r²SCAN gives Z phase (CrNNb) (+2% [001] uniaxial strain) a density of states within about 0.2 eV of the Fermi level of 0.356 states/eV per atom, an energy relative to the unstrained cell of 5.910 meV/atom and a uniaxial stress, positive in tension of 8.178 GPa.
PBEsol+SOC gives Ru2Co2Ni (space group P2/m) a density of states within about 0.2 eV of the Fermi level of 1.335 states/eV per atom, a largest spin moment on one atom of 1.739 μB and a largest orbital moment on one atom, in size of 0.085 μB.
HSE gives Mo₂Ru₄AgAl (space group No. 166) (uniaxial strain ∥ [0001]: -3.6%) a density of states within about 0.2 eV of the Fermi level of 0.133 states/eV per atom, an energy relative to the unstrained cell of 22.79 meV/atom and a uniaxial stress, positive in tension of -14.56 GPa.
LDA+U predicts that α-CrO$_4$Sr$_2$ has a density of states within about 0.2 eV of the Fermi level of 0.316 states/eV per atom, a spin polarisation near the Fermi level of 100 % and a largest spin moment on one atom of 1.992 μB.
r2SCAN+rVV10 gives CoCu (space group Pm$\bar{3}$m, No. 221) a density of states within about 0.2 eV of the Fermi level of 0.843 states/eV per atom, a mean Fermi velocity of 3.841 10⁵ m/s, a spin polarisation near the Fermi level of -65.42 % and a largest spin moment on one atom of 1.840 μB.
HSE predicts that Os2B3 (space group P63/mmc) has a density of states within about 0.2 eV of the Fermi level of 0.118 states/eV per atom.
vdW-DF3-opt2 gives BHf$_2$ (space group R$\bar{3}$m, No. 166) a density of states within about 0.2 eV of the Fermi level of 0.534 states/eV per atom.
r²SCAN gives MoPt$_3$ (space group Pmmn, No. 59) a density of states within about 0.2 eV of the Fermi level of 0.658 states/eV per atom.
HSE gives LaPdTe (space group P$\bar{6}$m2, No. 187) a density of states within about 0.2 eV of the Fermi level of 0.647 states/eV per atom, a mean Fermi velocity of 4.038 10⁵ m/s, a shear modulus (Hill average) of 40.49 GPa, a Young's modulus (Hill average) of 104.5 GPa, an elastic constant C11 of 159.7 GPa and an elastic constant C12 of 86.82 GPa.
HSE predicts that Ti3Mo5 (space group P-4m2) has a density of states within about 0.2 eV of the Fermi level of 0.951 states/eV per atom.
rev-vdW-DF2+SOC gives Ni$_2$Si$_2$V (space group I4/mmm, No. 139) a density of states within about 0.2 eV of the Fermi level of 0.583 states/eV per atom, a largest spin moment on one atom of 0.745 μB and a largest orbital moment on one atom, in size of 0.008 μB.
SOGGA predicts that Au$_3$MgTi$_2$ (space group P4/mmm, No. 123) has a density of states within about 0.2 eV of the Fermi level of 0.952 states/eV per atom, a spin polarisation near the Fermi level of -1.60 % and a largest spin moment on one atom of 0.304 μB.
GGA-PBEsol gives SSc$_2$ (space group P$\bar{3}$m1, No. 164) (+1.2% [1$\bar{1}$00] uniaxial strain) a density of states within about 0.2 eV of the Fermi level of 0.963 states/eV per atom, a mean Fermi velocity of 2.205 10⁵ m/s, an energy relative to the unstrained cell of 1.063 meV/atom and a uniaxial stress, positive in tension of 1.241 GPa.
HSE predicts that Mo$_4$NbZr (space group P$\bar{3}$m1, No. 164) has a density of states within about 0.2 eV of the Fermi level of 0.575 states/eV per atom, a shear modulus (Hill average) of 72.93 GPa, a Young's modulus (Hill average) of 196.7 GPa, an elastic constant C11 of 340.2 GPa, an elastic constant C12 of 158.3 GPa and an elastic constant C13 of 186.5 GPa.
WC gives InS$_2$Ta (space group P$\bar{6}$m2, No. 187) (-1.2% [0001] uniaxial strain) a density of states within about 0.2 eV of the Fermi level of 0.312 states/eV per atom, a mean Fermi velocity of 4.799 10⁵ m/s, an energy relative to the unstrained cell of 1.089 meV/atom and a uniaxial stress, positive in tension of -1.664 GPa.
LDA gives CoCr$_2$ (space group Fd$\bar{3}$m, No. 227) (under biaxial strain of -0.5% in the (111) plane) (remark: doubtful: the average over energy may be far from the value at the Fermi level itself, and can even change the other way) a density of states within about 0.2 eV of the Fermi level of 1.051 states/eV per atom.
r²SCAN predicts that Pt$_2$Te (space group P6$_3$/mmc, No. 194) has a density of states within about 0.2 eV of the Fermi level of 0.455 states/eV per atom.
WC predicts that CrNb$_3$ (space group P4/mmm, No. 123) has a density of states within about 0.2 eV of the Fermi level of 1.110 states/eV per atom and a mean Fermi velocity of 4.626 10⁵ m/s.
HSE gives Al$_4$S$_2$Se$_3$ (space group C2/m, No. 12) a density of states within about 0.2 eV of the Fermi level of 0.210 states/eV per atom.
TM gives NiZnAl (space group P42/mmc) (on the lattice of NiZnGa) a density of states within about 0.2 eV of the Fermi level of 0.375 states/eV per atom and a largest spin moment on one atom of 0.000 μB.
HISS gives AgAuC$_2$Ir$_2$Lu$_4$ (space group I4/mmm, No. 139) (shear strain of +1.12% between the [100] and [001] directions) a density of states within about 0.2 eV of the Fermi level of 0.201 states/eV per atom, an energy relative to the unstrained cell of 0.380 meV/atom and a shear stress of 0.600 GPa.
HSE predicts that La$_2$Pt$_2$Zn (space group Immm, No. 71) has a density of states within about 0.2 eV of the Fermi level of 0.440 states/eV per atom, a shear modulus (Hill average) of 33.96 GPa, a Young's modulus (Hill average) of 91.09 GPa, a Poisson's ratio (Hill average) of 0.341, a longitudinal speed of sound in a polycrystal of 3.635 km/s and a transverse speed of sound in a polycrystal of 1.785 km/s.
HSE predicts that PtRh$_3$ (space group Cmmm, No. 65) has a density of states within about 0.2 eV of the Fermi level of 1.065 states/eV per atom and a mean Fermi velocity of 5.080 10⁵ m/s.
WC gives palladium (space group R$\bar{3}$m, No. 166) a density of states within about 0.2 eV of the Fermi level of 2.269 states/eV per atom, a mean Fermi velocity of 2.329 10⁵ m/s and an energy relative to the fcc structure of 19.12 meV/atom.
r2SCAN+SOC gives HfGe2 (space group Fddd) (on the lattice of TiGe2) a density of states within about 0.2 eV of the Fermi level of 0.271 states/eV per atom.
LDA (VWN) predicts that cobalt distannide (space group I4/mcm, No. 140) (+1.2% [100] uniaxial strain) has a density of states within about 0.2 eV of the Fermi level of 0.503 states/eV per atom.
r2SCAN+rVV10 gives TiReSeTe3 (space group P3m1) a density of states within about 0.2 eV of the Fermi level of 0.464 states/eV per atom and a spin polarisation near the Fermi level of 6.14 %.
GGA-PBEsol predicts that GaNi$_2$Y (space group R$\bar{3}$m, No. 166) has a density of states within about 0.2 eV of the Fermi level of 0.594 states/eV per atom, a mean Fermi velocity of 4.898 10⁵ m/s, a shear modulus (Hill average) of 45.49 GPa, a Young's modulus (Hill average) of 118.8 GPa, an elastic constant C11 of 212.6 GPa and an elastic constant C12 of 88.77 GPa.
GGA-PBEsol gives Al$_5$Ru$_3$ (space group Amm2, No. 38) a density of states within about 0.2 eV of the Fermi level of 0.686 states/eV per atom, a shear modulus (Hill average) of 81.82 GPa, a Young's modulus (Hill average) of 210.6 GPa, a Poisson's ratio (Hill average) of 0.287, a longitudinal speed of sound in a polycrystal of 6.509 km/s and a transverse speed of sound in a polycrystal of 3.559 km/s.
HSE12+SOC predicts that LaPd$_4$Zn$_2$ (space group I4/mmm, No. 139) has a density of states within about 0.2 eV of the Fermi level of 0.297 states/eV per atom.
LDA+SOC gives AsS$_2$Sc$_3$ (space group P$\bar{3}$m1, No. 164) a density of states within about 0.2 eV of the Fermi level of 0.469 states/eV per atom.
HSE predicts that AlCu$_4$Mg$_3$ (space group P4/mmm, No. 123) has a density of states within about 0.2 eV of the Fermi level of 0.220 states/eV per atom.